compound, case, functional, remark, result
GeSe2 in the amorphous state, "reaction Ge-Se + H2S → Ge-SH + H-Se of one molecule with one Ge-Se bond, breaking one 2.44 Å bond, chosen for its low saddle-point energy, between an attacked Ge with 2 Se ligands and a leaving Se linking 2 Ge at an angle of 94°", transition-state theory on r2SCAN+rVV10, not checked against measurements; a learned potential made the glass; the attacked bond doesn't fully break; no tunnelling or back reaction, "log10 of the prefactor in s⁻¹ (including the zero-point term, 900 °C) 12.9"
Si32C16O48H32 supercell representing OSG (SiCOH) with one CH2 bridge per three oxygen bridges, "reaction Si-C + HBr → Si-Br + H-C of one molecule with one Si-C bond, scission of a representative 1.85 Å bond, with 2 O and 2 C around the attacked silicon and 2 H and 2 Si around the leaving carbon, whose other bonds lie 109°, 109° and 110° from it", transition-state theory on r2SCAN+rVV10, not checked against measurements; the glass is a bond-switching model; no tunnelling or back reaction, "log10 of the prefactor in s⁻¹ (including the zero-point term, 25 °C) 12.8; log10 of the rate constant in s⁻¹ (once the molecule is beside the bond, 400 °C) 3.7; log10 of the rate per bond in s⁻¹ (in equilibrium with the gas at 1 bar, 400 °C) -6.1; log10 of the prefactor in s⁻¹ (including the zero-point term, 400 °C) 12.8; log10 of the rate constant in s⁻¹ (once the molecule is beside the bond, 900 °C) 7.6; log10 of the rate per bond in s⁻¹ (in equilibrium with the gas at 1 bar, 900 °C) -1.2"
"a-SiC:H (42 at.% H, Si40C44H60)", "reaction Si-H + HBr → Si-Br + H2 of one molecule with one Si-H bond, one representative 1.49 Å bond, attacked Si coordinated by 2 H and 2 C, leaving H by 1 Si", transition-state theory on r2SCAN+rVV10, not checked against measurements; the glass is a bond-switching model; no tunnelling or back reaction, "log10 of the prefactor in s⁻¹ (including the zero-point term, 900 °C) 13.0"
amorphous SiO_x network with stoichiometry x = 1.75 (represented by Si40O70), "reaction Si-Si + NH3 → Si-NH2 + H-Si of one molecule with one Si-Si bond, reaction at one typical bond 2.32 Å long, with 3 O and 1 Si around the attacked silicon and 2 O and 2 Si around the outgoing one, whose remaining bonds lie 106°, 106° and 117° from the reacting bond", transition-state theory on r2SCAN+rVV10, "not checked against measurements; the glass is a bond-switching model; other bonds change too; includes the molecule's move from another atom, where it may react more easily; the search may have missed a lower form; no tunnelling or back reaction", "log10 of the prefactor in s⁻¹ (including the zero-point term, 25 °C) 14.2; log10 of the rate constant in s⁻¹ (once the molecule is beside the bond, 400 °C) -8.9; log10 of the prefactor in s⁻¹ (including the zero-point term, 400 °C) 13.3; log10 of the rate constant in s⁻¹ (once the molecule is beside the bond, 900 °C) 0.3; log10 of the prefactor in s⁻¹ (including the zero-point term, 900 °C) 13.0"